Relaxed structures from a DFT study of Mn substituting for Sc at the coincidence interface of Al3Sc(111) with Ru(0001)

They can include metastable forms and reference structures, such as a clean host or a free molecule. Learned potentials proposed many of the starting structures, and made any amorphous part.

A periodic cell (Al54MnRu52Sc17, net moment 3.2 μB), relaxed in r2SCAN with the first 25 atoms held:
124
Lattice="8.6688 5.0049 0 -8.6688 5.0049 0 0 0 22.5399" pbc="T T T"
Ru -1.45 5.388 18.533
Ru 0.716 7.213 18.533
Ru -1.947 8.177 18.533
Ru -0.723 2.644 18.589
Ru -3.371 3.463 18.593
Ru 3.981 3.914 18.589
Ru -5.94 4.21 18.589
Ru 1.167 4.574 18.629
Ru 6.015 5.798 18.593
Ru -3.961 6.318 18.629
Ru 3.344 6.512 18.593
Ru 0.113 9.886 18.629
Ru 1.996 1.921 18.665
Al 3.461 2.65 20.705
Al -2.259 2.723 20.696
Al 0.632 2.825 20.705
Al 4.818 5.204 20.696
Al -6.774 5.293 20.705
Al 3.428 7.845 20.696
Al -0.73 5.262 20.84
Al -2.417 7.616 20.84
Al 0.465 7.9 20.84
Sc -3.724 5.145 20.895
Sc 7.648 5.263 20.895
Sc 2.064 5.365 20.895
Al 0.551 1.096 0.65
Al -3.779 3.57 0.678
Sc -0.883 3.573 0.664
Al 1.999 3.586 0.65
Sc 4.861 3.589 0.664
Al -5.235 6.092 0.652
Al -2.32 6.083 0.685
Al 0.549 6.117 0.684
Al 3.454 6.11 0.678
Al 6.308 6.098 0.679
Al -0.915 8.583 0.686
Sc 2.004 8.617 0.663
Al -0.896 1.929 3.043
Sc 1.992 1.924 3.037
Al -5.237 4.427 3.043
Al -2.335 4.422 3.05
Al 0.55 4.424 3.041
Al 3.441 4.424 3.044
Al 6.318 4.423 3.05
Al -3.789 6.93 3.041
Sc -0.897 6.929 3.042
Sc 4.883 6.93 3.04
Al 0.547 9.434 3.04
Al 1.993 6.939 3.051
Al -2.348 2.767 5.414
Al 0.548 2.763 5.427
Al 3.437 2.758 5.427
Sc 1.994 5.25 5.428
Al -6.682 5.262 5.427
Sc -3.8 5.266 5.427
Al -0.903 5.253 5.4
Al 4.886 5.264 5.413
Sc 7.777 5.273 5.428
Al -2.349 7.775 5.401
Al 0.558 7.766 5.4
Al 3.433 7.759 5.413
Al 0.544 1.125 7.837
Al -3.836 3.607 7.794
Sc -0.944 3.643 7.771
Al 2.018 3.578 7.836
Sc 4.942 3.61 7.772
Al -5.265 6.082 7.835
Al -2.39 6.096 7.776
Al 0.566 6.061 7.774
Al 3.446 6.053 7.794
Al 6.351 6.134 7.793
Sc 1.968 8.54 7.773
Al -0.88 8.642 7.775
Mn 1.99 1.926 9.995
Sc -0.903 6.933 10.06
Sc 4.871 6.939 10.137
Al -0.773 2.179 10.24
Al 3.585 4.188 10.239
Al -5.52 4.417 10.243
Al 0.636 4.388 10.248
Al -2.555 4.571 10.198
Al 6.551 4.55 10.191
Al 1.967 6.678 10.197
Al -3.864 6.874 10.25
Al 0.528 9.535 10.252
Ru -1.176 1.037 12.335
Ru 3.489 2.35 12.313
Ru 0.874 2.997 12.31
Ru -4.326 4.61 12.34
Ru 2.821 5.105 12.343
Ru -7.043 5.415 12.313
Ru 0.242 5.819 12.306
Ru -2.422 6.492 12.311
Ru -0.5 8.457 12.312
Ru -1.766 3.759 12.368
Ru 5.473 4.246 12.365
Ru 2.289 7.749 12.372
Ru 4.887 6.921 12.566
Ru -0.654 2.635 14.433
Ru 3.944 3.853 14.434
Ru -5.97 4.27 14.435
Ru 1.295 4.579 14.422
Ru -8.626 4.985 14.422
Ru -1.327 5.366 14.408
Ru -4.019 6.197 14.424
Ru 0.672 7.322 14.408
Ru -2.022 8.077 14.408
Ru 1.995 1.919 14.472
Ru -3.311 3.487 14.491
Ru 6.011 5.726 14.488
Ru 3.292 6.546 14.492
Ru -1.07 1.108 16.519
Ru 3.538 2.33 16.524
Ru 0.87 3.051 16.524
Ru -1.768 3.831 16.514
Ru 5.531 4.226 16.516
Ru -4.437 4.676 16.522
Ru 2.823 4.98 16.521
Ru -7.089 5.387 16.524
Ru 0.197 5.753 16.467
Ru -2.454 6.569 16.467
Ru 4.887 6.924 16.514
Ru 2.224 7.718 16.516
Ru -0.422 8.455 16.467

A periodic cell (Al54MnRu52Sc17, net moment 3.1 μB), relaxed in r2SCAN with the first 25 atoms held:
124
Lattice="8.6688 5.0049 0 -8.6688 5.0049 0 0 0 22.5399" pbc="T T T"
Ru -1.45 5.388 18.533
Ru 0.716 7.213 18.533
Ru -1.947 8.177 18.533
Ru -0.723 2.644 18.589
Ru -3.371 3.463 18.593
Ru 3.981 3.914 18.589
Ru -5.94 4.21 18.589
Ru 1.167 4.574 18.629
Ru 6.015 5.798 18.593
Ru -3.961 6.318 18.629
Ru 3.344 6.512 18.593
Ru 0.113 9.886 18.629
Ru 1.996 1.921 18.665
Al 3.461 2.65 20.705
Al -2.259 2.723 20.696
Al 0.632 2.825 20.705
Al 4.818 5.204 20.696
Al -6.774 5.293 20.705
Al 3.428 7.845 20.696
Al -0.73 5.262 20.84
Al -2.417 7.616 20.84
Al 0.465 7.9 20.84
Sc -3.724 5.145 20.895
Sc 7.648 5.263 20.895
Sc 2.064 5.365 20.895
Al 0.55 1.096 0.646
Al 1.999 3.587 0.647
Al -5.234 6.093 0.648
Al -3.778 3.572 0.677
Sc -0.883 3.575 0.663
Sc 4.862 3.59 0.663
Al -2.319 6.085 0.683
Al 0.548 6.119 0.683
Al 3.453 6.112 0.676
Al 6.308 6.099 0.677
Al -0.915 8.583 0.685
Sc 2.004 8.618 0.662
Al -0.897 1.93 3.038
Sc 1.992 1.927 3.02
Al -5.237 4.429 3.039
Al 0.549 4.427 3.037
Al 3.439 4.427 3.039
Al 6.318 4.425 3.05
Al -3.789 6.932 3.038
Sc -0.897 6.932 3.048
Sc 4.882 6.932 3.036
Al 0.546 9.436 3.037
Al -2.334 4.424 3.05
Al 1.993 6.942 3.05
Al -2.348 2.766 5.41
Al 0.543 2.767 5.401
Al 3.438 2.765 5.4
Al -6.681 5.262 5.401
Sc -3.788 5.269 5.423
Al -0.903 5.263 5.412
Sc 1.988 5.265 5.424
Al 4.883 5.269 5.41
Sc 7.769 5.264 5.425
Al -2.344 7.773 5.412
Al 0.549 7.767 5.412
Al 3.436 7.764 5.411
Al 0.519 1.097 7.786
Al -3.814 3.615 7.799
Sc -0.922 3.61 7.757
Al 2.001 3.621 7.783
Sc 4.897 3.614 7.755
Al -5.224 6.081 7.782
Al -2.348 6.117 7.814
Al 0.53 6.092 7.811
Al 3.432 6.075 7.801
Al 6.343 6.118 7.8
Al -0.887 8.6 7.814
Sc 1.988 8.583 7.758
Mn -0.901 6.936 9.963
Sc 1.992 1.935 10.087
Sc 4.871 6.948 10.14
Al -0.88 2.199 10.227
Al -5.487 4.322 10.234
Al 3.656 4.283 10.223
Al 0.492 4.449 10.245
Al 6.564 4.439 10.21
Al -2.462 4.648 10.22
Al 1.854 6.731 10.218
Al -3.735 6.983 10.248
Al 0.545 9.393 10.249
Ru -1.167 1.033 12.323
Ru 3.53 2.364 12.325
Ru 0.839 3.025 12.323
Ru -4.326 4.615 12.332
Ru 2.814 5.1 12.332
Ru -7.048 5.372 12.326
Ru 0.204 5.848 12.291
Ru -2.376 6.509 12.295
Ru -0.511 8.409 12.292
Ru -1.776 3.741 12.381
Ru 5.464 4.262 12.38
Ru 2.308 7.749 12.385
Ru 4.888 6.919 12.57
Ru 1.996 1.919 14.443
Ru -0.657 2.626 14.441
Ru 3.938 3.859 14.442
Ru -5.96 4.271 14.443
Ru 1.292 4.591 14.414
Ru -1.331 5.365 14.412
Ru -4.006 6.194 14.415
Ru 0.673 7.32 14.411
Ru -2.02 8.08 14.412
Ru 0.034 9.98 14.414
Ru -3.321 3.487 14.496
Ru 6.018 5.734 14.495
Ru 3.296 6.536 14.498
Ru -1.063 1.104 16.522
Ru 3.536 2.327 16.521
Ru 0.872 3.05 16.522
Ru -1.77 3.83 16.517
Ru 5.533 4.227 16.518
Ru -4.436 4.682 16.524
Ru 2.818 4.977 16.523
Ru -7.09 5.389 16.522
Ru 0.196 5.752 16.468
Ru -2.455 6.57 16.468
Ru 4.887 6.924 16.519
Ru 2.225 7.715 16.518
Ru -0.421 8.455 16.468

A periodic cell (Al54MnRu52Sc17, net moment 3.6 μB), relaxed in r2SCAN with the first 25 atoms held:
124
Lattice="8.6688 5.0049 0 -8.6688 5.0049 0 0 0 22.5399" pbc="T T T"
Ru -1.45 5.388 18.533
Ru 0.716 7.213 18.533
Ru -1.947 8.177 18.533
Ru -0.723 2.644 18.589
Ru -3.371 3.463 18.593
Ru 3.981 3.914 18.589
Ru -5.94 4.21 18.589
Ru 1.167 4.574 18.629
Ru 6.015 5.798 18.593
Ru -3.961 6.318 18.629
Ru 3.344 6.512 18.593
Ru 0.113 9.886 18.629
Ru 1.996 1.921 18.665
Al 3.461 2.65 20.705
Al -2.259 2.723 20.696
Al 0.632 2.825 20.705
Al 4.818 5.204 20.696
Al -6.774 5.293 20.705
Al 3.428 7.845 20.696
Al -0.73 5.262 20.84
Al -2.417 7.616 20.84
Al 0.465 7.9 20.84
Sc -3.724 5.145 20.895
Sc 7.648 5.263 20.895
Sc 2.064 5.365 20.895
Al 0.559 1.101 0.646
Al 2.006 3.59 0.646
Al -5.229 6.097 0.649
Al -3.772 3.575 0.679
Sc -0.876 3.579 0.666
Sc 4.869 3.595 0.666
Al -2.313 6.089 0.682
Al 0.554 6.124 0.684
Al 3.462 6.117 0.676
Al 6.315 6.104 0.678
Al -0.908 8.587 0.686
Sc 2.011 8.622 0.68
Al -0.884 1.938 3.04
Sc 2.004 1.931 3.025
Al -2.322 4.43 3.049
Al 0.561 4.433 3.037
Al 3.453 4.433 3.041
Al 6.328 4.431 3.049
Al -3.778 6.94 3.038
Sc -0.883 6.94 3.044
Sc 4.892 6.939 3.041
Al -5.228 4.435 3.056
Al 2.005 6.952 3.066
Al 0.562 9.442 3.052
Al -2.342 2.78 5.42
Al 0.563 2.766 5.414
Al 3.456 2.761 5.414
Al -6.667 5.244 5.45
Sc 2.012 5.245 5.41
Sc -3.756 5.286 5.408
Al -0.875 5.273 5.406
Al 4.893 5.284 5.42
Sc 7.764 5.293 5.409
Al -2.322 7.788 5.405
Al 0.6 7.796 5.44
Al 3.424 7.787 5.457
Al 0.566 1.075 7.785
Al -3.869 3.602 7.783
Al 2.039 3.622 7.784
Sc 4.956 3.612 7.767
Sc -0.901 3.654 7.77
Al -5.252 6.031 7.778
Al -2.36 6.104 7.761
Al 0.622 6.146 7.767
Al 3.445 6.125 7.787
Al 6.363 6.146 7.78
Al -0.795 8.642 7.767
Mn 1.988 8.583 7.76
Sc 2.012 1.948 10.094
Sc -0.908 6.911 10.055
Sc 4.927 6.922 10.127
Al -0.847 2.205 10.232
Al -5.479 4.284 10.165
Al 3.685 4.28 10.221
Al 0.596 4.431 10.237
Al -2.561 4.565 10.185
Al 6.596 4.553 10.188
Al 2.003 6.676 10.17
Al -3.794 6.918 10.236
Al 0.568 9.436 10.199
Ru -1.18 1.045 12.337
Ru 3.541 2.359 12.339
Ru 0.831 3.029 12.334
Ru -4.349 4.613 12.319
Ru 2.808 5.075 12.334
Ru -7.06 5.36 12.311
Ru 0.232 5.804 12.32
Ru -2.43 6.49 12.319
Ru 2.278 7.742 12.348
Ru -0.488 8.457 12.303
Ru -1.779 3.756 12.371
Ru 5.479 4.244 12.363
Ru 4.885 6.918 12.563
Ru 1.991 1.914 14.439
Ru -0.666 2.635 14.445
Ru 3.947 3.861 14.44
Ru -5.968 4.259 14.433
Ru 1.296 4.582 14.432
Ru -1.332 5.363 14.415
Ru -4.02 6.182 14.428
Ru 0.67 7.321 14.408
Ru -2.018 8.077 14.405
Ru 0.034 9.989 14.423
Ru -3.325 3.49 14.485
Ru 6.01 5.729 14.487
Ru 3.288 6.536 14.482
Ru -1.07 1.106 16.521
Ru 3.532 2.327 16.52
Ru 0.872 3.045 16.523
Ru -1.777 3.83 16.517
Ru 5.533 4.226 16.517
Ru -4.443 4.674 16.522
Ru 2.824 4.979 16.521
Ru -7.089 5.386 16.519
Ru 0.195 5.753 16.471
Ru -2.456 6.569 16.469
Ru 4.882 6.924 16.513
Ru 2.224 7.712 16.513
Ru -0.423 8.453 16.468

A periodic cell (Al54MnRu52Sc17, net moment 3.4 μB), relaxed in r2SCAN with the first 25 atoms held:
124
Lattice="8.6688 5.0049 0 -8.6688 5.0049 0 0 0 22.5399" pbc="T T T"
Ru -1.45 5.388 18.533
Ru 0.716 7.213 18.533
Ru -1.947 8.177 18.533
Ru -0.723 2.644 18.589
Ru -3.371 3.463 18.593
Ru 3.981 3.914 18.589
Ru -5.94 4.21 18.589
Ru 1.167 4.574 18.629
Ru 6.015 5.798 18.593
Ru -3.961 6.318 18.629
Ru 3.344 6.512 18.593
Ru 0.113 9.886 18.629
Ru 1.996 1.921 18.665
Al 3.461 2.65 20.705
Al -2.259 2.723 20.696
Al 0.632 2.825 20.705
Al 4.818 5.204 20.696
Al -6.774 5.293 20.705
Al 3.428 7.845 20.696
Al -0.73 5.262 20.84
Al -2.417 7.616 20.84
Al 0.465 7.9 20.84
Sc -3.724 5.145 20.895
Sc 7.648 5.263 20.895
Sc 2.064 5.365 20.895
Al 0.551 1.099 0.643
Al 1.998 3.588 0.644
Al -5.235 6.095 0.646
Al -3.778 3.573 0.675
Sc -0.884 3.576 0.662
Sc 4.861 3.593 0.661
Al -2.319 6.087 0.681
Al 0.547 6.121 0.68
Al 3.454 6.115 0.673
Al 6.308 6.101 0.675
Al -0.915 8.585 0.682
Sc 2.004 8.62 0.661
Al -0.896 1.933 3.035
Sc 1.991 1.93 3.016
Al -5.237 4.433 3.036
Al -2.334 4.428 3.046
Al 0.548 4.43 3.033
Al 3.439 4.429 3.036
Al 6.317 4.427 3.045
Al -3.789 6.935 3.033
Sc -0.897 6.935 3.037
Al 1.992 6.946 3.046
Sc 4.882 6.935 3.03
Al 0.547 9.439 3.033
Al -2.344 2.776 5.403
Al 0.545 2.773 5.401
Al 3.438 2.767 5.4
Al -6.684 5.268 5.401
Sc -3.792 5.271 5.414
Al -0.901 5.265 5.399
Sc 1.993 5.269 5.414
Al 4.884 5.268 5.401
Sc 7.768 5.276 5.415
Al -2.348 7.778 5.399
Al 0.551 7.775 5.4
Al 3.429 7.771 5.402
Al 0.517 1.122 7.787
Al -3.831 3.608 7.767
Al 2.018 3.621 7.786
Sc 4.919 3.593 7.763
Sc -0.91 3.65 7.767
Al -5.24 6.077 7.783
Al -2.379 6.098 7.792
Al 0.571 6.084 7.79
Al 3.46 6.077 7.769
Al 6.334 6.15 7.77
Sc 1.953 8.584 7.77
Al -0.896 8.653 7.793
Mn 4.869 6.967 9.776
Sc 1.993 1.938 10.118
Sc -0.897 6.945 10.102
Al -2.678 4.488 10.229
Al 6.508 4.723 10.219
Al 2.118 6.632 10.223
Al -1.025 2.263 10.263
Al -5.474 4.176 10.271
Al 0.561 4.429 10.256
Al 3.779 4.392 10.256
Al -3.792 6.952 10.259
Al 0.521 9.475 10.26
Ru 0.84 3.04 12.35
Ru 0.233 5.795 12.344
Ru -2.437 6.505 12.343
Ru 4.889 6.91 12.328
Ru -0.474 8.46 12.35
Ru -1.114 1.035 12.35
Ru 3.542 2.353 12.353
Ru -1.736 3.807 12.388
Ru 5.501 4.189 12.384
Ru -4.353 4.658 12.361
Ru 2.788 5.054 12.359
Ru -7.063 5.366 12.351
Ru 2.225 7.75 12.395
Ru -3.327 3.441 14.426
Ru -1.334 5.372 14.433
Ru 5.986 5.757 14.425
Ru 3.335 6.55 14.429
Ru 0.668 7.312 14.436
Ru -2.011 8.076 14.433
Ru 1.995 1.918 14.459
Ru -0.665 2.638 14.453
Ru 3.953 3.861 14.453
Ru -5.966 4.257 14.456
Ru 1.294 4.577 14.451
Ru -8.624 4.984 14.451
Ru -4.019 6.197 14.451
Ru -1.088 1.108 16.512
Ru 3.532 2.332 16.527
Ru 0.871 3.043 16.528
Ru -1.792 3.825 16.508
Ru 5.54 4.247 16.508
Ru -4.428 4.658 16.514
Ru 2.835 4.995 16.513
Ru -7.083 5.39 16.528
Ru 0.195 5.748 16.483
Ru -2.456 6.571 16.482
Ru 4.888 6.922 16.499
Ru 2.241 7.697 16.509
Ru -0.419 8.455 16.483

A slab (Al54MnRu52Sc17, net moment 2.2 μB), relaxed in r2SCAN with the first 25 atoms held:
124
Lattice="8.6688 5.0049 0 -8.6688 5.0049 0 0 0 33.41" pbc="T T F"
Ru -1.451 5.388 12.631
Ru 0.715 7.212 12.631
Ru -1.948 8.176 12.631
Ru -0.724 2.643 12.686
Ru -3.372 3.462 12.69
Ru 3.98 3.913 12.686
Ru -5.941 4.21 12.686
Ru 1.166 4.573 12.726
Ru 6.014 5.797 12.69
Ru -3.962 6.317 12.726
Ru 3.343 6.512 12.69
Ru 0.112 9.886 12.726
Ru 1.995 1.92 12.762
Al 3.46 2.649 14.802
Al -2.259 2.723 14.794
Al 0.631 2.825 14.802
Al 4.817 5.203 14.794
Al -6.775 5.292 14.802
Al 3.427 7.845 14.794
Al -0.731 5.261 14.937
Al -2.418 7.616 14.937
Al 0.465 7.899 14.937
Sc -3.725 5.145 14.993
Sc 7.647 5.262 14.993
Sc 2.063 5.365 14.993
Ru -1.111 1.146 6.503
Ru 3.547 2.308 6.501
Ru 0.882 3.063 6.5
Ru -1.789 3.835 6.504
Ru 5.547 4.231 6.504
Ru -4.45 4.615 6.504
Ru 2.883 4.992 6.503
Ru -7.111 5.382 6.5
Ru 0.207 5.763 6.499
Ru -2.447 6.547 6.5
Ru 4.885 6.921 6.505
Ru 2.225 7.691 6.505
Ru -0.441 8.453 6.5
Ru 1.996 1.917 8.514
Ru -0.673 2.674 8.517
Ru -3.346 3.463 8.523
Ru 3.986 3.849 8.519
Ru -5.995 4.233 8.517
Ru 1.317 4.597 8.515
Ru -1.354 5.377 8.508
Ru 6.005 5.769 8.523
Ru -4.012 6.169 8.516
Ru 3.328 6.527 8.523
Ru 0.674 7.295 8.507
Ru -2.001 8.093 8.507
Ru 0.013 9.999 8.514
Ru -1.085 1.122 10.612
Ru 3.532 2.323 10.616
Ru 0.874 3.05 10.616
Ru -1.797 3.832 10.609
Ru 5.547 4.247 10.609
Ru -4.445 4.656 10.613
Ru 2.841 4.984 10.613
Ru -7.094 5.39 10.616
Ru 0.192 5.745 10.581
Ru -2.46 6.573 10.581
Ru 4.884 6.925 10.595
Ru 2.233 7.689 10.608
Ru -0.419 8.456 10.58
Al 0.549 1.099 17.284
Al -3.781 3.571 17.308
Sc -0.883 3.575 17.297
Al 1.997 3.587 17.285
Sc 4.858 3.591 17.297
Al -5.238 6.096 17.284
Al -2.321 6.085 17.318
Al 0.548 6.119 17.318
Al 3.452 6.115 17.308
Al 6.305 6.102 17.309
Al -0.918 8.585 17.319
Sc 2.001 8.621 17.296
Al -0.9 1.931 19.669
Sc 1.991 1.928 19.659
Al -5.237 4.429 19.671
Al -2.334 4.425 19.68
Al 0.548 4.432 19.667
Al 3.436 4.431 19.67
Al 6.313 4.425 19.68
Al -3.789 6.932 19.668
Sc -0.899 6.934 19.669
Al 1.991 6.947 19.68
Sc 4.88 6.934 19.66
Al 0.543 9.437 19.668
Al -2.346 2.766 22.033
Al 0.541 2.767 22.034
Al 3.437 2.768 22.034
Al -6.681 5.265 22.037
Sc -3.795 5.271 22.044
Al -0.902 5.269 22.036
Sc 1.988 5.265 22.045
Al 4.878 5.269 22.035
Sc 7.77 5.272 22.045
Al -2.345 7.772 22.034
Al 0.544 7.771 22.033
Al 3.433 7.771 22.031
Al 0.532 1.094 24.444
Al -3.804 3.637 24.437
Sc -0.926 3.615 24.367
Al 1.986 3.614 24.442
Sc 4.898 3.617 24.367
Al -5.229 6.099 24.443
Al -2.383 6.097 24.443
Al 0.564 6.08 24.443
Al 3.408 6.079 24.44
Al 6.354 6.098 24.441
Al -0.892 8.644 24.439
Sc 1.987 8.581 24.367
Mn 1.985 1.942 26.503
Sc -0.906 6.947 26.724
Sc 4.874 6.947 26.72
Al 3.388 4.411 26.85
Al -0.857 1.918 26.852
Al 0.58 4.412 26.855
Al -5.245 4.496 26.856
Al -2.395 4.47 26.886
Al 6.363 4.47 26.889
Al -3.841 6.923 26.856
Al 1.985 6.893 26.886
Al 0.545 9.498 26.855

A slab (Al54MnRu52Sc17, net moment 2.9 μB), relaxed in r2SCAN with the first 25 atoms held:
124
Lattice="8.6688 5.0049 0 -8.6688 5.0049 0 0 0 33.41" pbc="T T F"
Ru -1.451 5.388 12.631
Ru 0.715 7.212 12.631
Ru -1.948 8.176 12.631
Ru -0.724 2.643 12.686
Ru -3.372 3.462 12.69
Ru 3.98 3.913 12.686
Ru -5.941 4.21 12.686
Ru 1.166 4.573 12.726
Ru 6.014 5.797 12.69
Ru -3.962 6.317 12.726
Ru 3.343 6.512 12.69
Ru 0.112 9.886 12.726
Ru 1.995 1.92 12.762
Al 3.46 2.649 14.802
Al -2.259 2.723 14.794
Al 0.631 2.825 14.802
Al 4.817 5.203 14.794
Al -6.775 5.292 14.802
Al 3.427 7.845 14.794
Al -0.731 5.261 14.937
Al -2.418 7.616 14.937
Al 0.465 7.899 14.937
Sc -3.725 5.145 14.993
Sc 7.647 5.262 14.993
Sc 2.063 5.365 14.993
Ru -1.111 1.146 6.504
Ru 3.548 2.308 6.502
Ru 0.882 3.063 6.501
Ru -1.789 3.835 6.504
Ru 5.547 4.231 6.504
Ru -4.45 4.615 6.504
Ru 2.883 4.992 6.504
Ru -7.11 5.382 6.501
Ru 0.207 5.763 6.5
Ru -2.446 6.548 6.5
Ru 4.885 6.921 6.505
Ru 2.226 7.692 6.505
Ru -0.44 8.453 6.5
Ru 1.996 1.917 8.514
Ru -0.672 2.674 8.518
Ru -3.346 3.463 8.524
Ru 3.986 3.85 8.519
Ru -5.994 4.233 8.518
Ru 1.317 4.597 8.515
Ru -1.353 5.377 8.508
Ru 6.005 5.769 8.523
Ru -4.012 6.169 8.516
Ru 3.328 6.527 8.523
Ru 0.674 7.295 8.508
Ru -2.001 8.094 8.508
Ru 0.014 9.999 8.515
Ru -1.085 1.122 10.613
Ru 3.532 2.323 10.616
Ru 0.874 3.05 10.616
Ru -1.798 3.833 10.608
Ru 5.548 4.247 10.609
Ru -4.444 4.656 10.614
Ru 2.842 4.984 10.613
Ru -7.094 5.39 10.617
Ru 0.193 5.745 10.581
Ru -2.459 6.573 10.581
Ru 4.884 6.925 10.595
Ru 2.233 7.689 10.608
Ru -0.419 8.456 10.58
Al 0.553 1.101 17.28
Al -3.779 3.57 17.306
Sc -0.882 3.575 17.297
Al 1.999 3.587 17.28
Sc 4.859 3.592 17.297
Al -5.238 6.098 17.28
Al -2.32 6.086 17.315
Al 0.547 6.122 17.316
Al 3.455 6.117 17.306
Al 6.306 6.102 17.306
Al -0.917 8.584 17.317
Sc 2.002 8.622 17.306
Al -0.896 1.933 19.665
Sc 1.992 1.927 19.65
Al -5.239 4.429 19.678
Al -2.333 4.426 19.675
Al 0.55 4.433 19.662
Al 3.438 4.431 19.665
Al 6.315 4.426 19.675
Al -3.789 6.934 19.662
Sc -0.896 6.936 19.667
Sc 4.88 6.936 19.658
Al 1.992 6.952 19.687
Al 0.549 9.437 19.676
Al -2.356 2.769 22.039
Al 0.551 2.757 22.035
Al 3.43 2.757 22.036
Sc 1.99 5.249 22.02
Sc -3.771 5.283 22.02
Al -0.893 5.28 22.042
Al 4.871 5.28 22.042
Sc 7.749 5.284 22.021
Al -2.334 7.774 22.039
Al -6.679 5.246 22.057
Al 0.568 7.787 22.058
Al 3.413 7.786 22.057
Mn 1.99 8.608 24.239
Al 0.56 1.042 24.417
Al -3.851 3.625 24.414
Sc -0.903 3.605 24.359
Sc 4.877 3.606 24.358
Al 1.987 3.653 24.422
Al -5.253 6.049 24.417
Al -2.387 6.084 24.426
Al 0.586 6.149 24.418
Al 3.389 6.149 24.416
Al 6.361 6.085 24.425
Al -0.84 8.629 24.414
Sc 1.985 1.978 26.724
Sc -0.934 6.932 26.723
Sc 4.904 6.932 26.722
Al -0.889 1.909 26.84
Al -5.281 4.42 26.776
Al -2.386 4.453 26.837
Al 0.565 4.476 26.838
Al 3.404 4.476 26.835
Al 6.356 4.451 26.843
Al -3.806 6.912 26.84
Al 1.985 6.996 26.775
Al 0.585 9.425 26.772

A slab (Al54MnRu52Sc17, net moment 3.8 μB), relaxed in r2SCAN with the first 25 atoms held:
124
Lattice="8.6688 5.0049 0 -8.6688 5.0049 0 0 0 33.41" pbc="T T F"
Ru -1.451 5.388 12.631
Ru 0.715 7.212 12.631
Ru -1.948 8.176 12.631
Ru -0.724 2.643 12.686
Ru -3.372 3.462 12.69
Ru 3.98 3.913 12.686
Ru -5.941 4.21 12.686
Ru 1.166 4.573 12.726
Ru 6.014 5.797 12.69
Ru -3.962 6.317 12.726
Ru 3.343 6.512 12.69
Ru 0.112 9.886 12.726
Ru 1.995 1.92 12.762
Al 3.46 2.649 14.802
Al -2.259 2.723 14.794
Al 0.631 2.825 14.802
Al 4.817 5.203 14.794
Al -6.775 5.292 14.802
Al 3.427 7.845 14.794
Al -0.731 5.261 14.937
Al -2.418 7.616 14.937
Al 0.465 7.899 14.937
Sc -3.725 5.145 14.993
Sc 7.647 5.262 14.993
Sc 2.063 5.365 14.993
Mn 1.998 1.918 4.595
Ru -1.11 1.151 6.495
Ru 3.649 2.336 6.48
Ru 0.807 3.134 6.479
Ru -1.77 3.838 6.502
Ru 5.543 4.215 6.503
Ru -4.456 4.618 6.495
Ru 2.881 4.988 6.496
Ru -7.134 5.281 6.479
Ru 0.23 5.739 6.499
Ru -2.481 6.541 6.499
Ru 4.886 6.919 6.499
Ru 2.215 7.703 6.503
Ru -0.43 8.484 6.5
Ru 1.996 1.917 8.497
Ru -0.686 2.668 8.53
Ru -3.348 3.457 8.521
Ru 3.986 3.864 8.531
Ru -5.982 4.225 8.53
Ru 1.328 4.605 8.525
Ru -1.35 5.381 8.506
Ru 6 5.773 8.522
Ru -4.012 6.155 8.526
Ru 3.333 6.53 8.522
Ru 0.669 7.296 8.506
Ru -1.999 8.089 8.506
Ru 0.001 10.006 8.524
Ru -1.084 1.121 10.619
Ru 3.534 2.321 10.61
Ru 0.875 3.052 10.61
Ru -1.802 3.836 10.608
Ru 5.553 4.248 10.608
Ru -4.443 4.657 10.62
Ru 2.841 4.985 10.62
Ru -7.096 5.389 10.61
Ru 0.191 5.746 10.58
Ru -2.458 6.574 10.58
Ru 4.884 6.925 10.599
Ru 2.232 7.684 10.607
Ru -0.418 8.454 10.579
Al 0.551 1.098 17.285
Al -3.78 3.57 17.307
Sc -0.882 3.574 17.293
Al 1.999 3.586 17.286
Sc 4.86 3.59 17.294
Al -5.236 6.094 17.286
Al -2.32 6.084 17.317
Al 0.549 6.119 17.317
Al 3.454 6.113 17.308
Al 6.307 6.101 17.309
Al -0.916 8.584 17.317
Sc 2.002 8.619 17.294
Al -0.897 1.93 19.669
Sc 1.993 1.926 19.658
Al -5.236 4.427 19.671
Al -2.333 4.423 19.677
Al 0.551 4.429 19.667
Al 3.438 4.427 19.67
Al 6.316 4.424 19.677
Al -3.788 6.931 19.668
Sc -0.898 6.932 19.668
Al 1.993 6.944 19.677
Sc 4.882 6.932 19.659
Al 0.545 9.436 19.667
Al -2.338 2.761 22.024
Al 0.547 2.763 22.036
Al 3.435 2.762 22.036
Al -6.678 5.268 22.038
Sc -3.795 5.27 22.045
Al -0.894 5.263 22.028
Sc 1.991 5.259 22.049
Al 4.875 5.264 22.027
Sc 7.775 5.271 22.047
Al -2.348 7.765 22.027
Al 0.545 7.774 22.026
Al 3.437 7.774 22.024
Al -3.796 3.631 24.421
Sc -0.912 3.606 24.352
Sc 4.888 3.608 24.351
Al -2.375 6.094 24.427
Al 0.564 6.085 24.427
Al 3.412 6.085 24.424
Al 6.349 6.095 24.424
Al -0.896 8.636 24.423
Sc 1.989 8.592 24.352
Al 0.569 1.112 24.54
Al 1.988 3.571 24.541
Al -5.261 6.118 24.536
Sc -0.904 6.945 26.718
Sc 4.875 6.945 26.714
Al -0.943 1.862 26.775
Al -5.153 4.447 26.772
Al 0.582 4.512 26.781
Al 3.39 4.513 26.776
Al -3.754 6.868 26.777
Al 0.455 9.446 26.777
Al -2.338 4.437 26.884
Al 6.308 4.437 26.886
Al 1.986 6.956 26.884
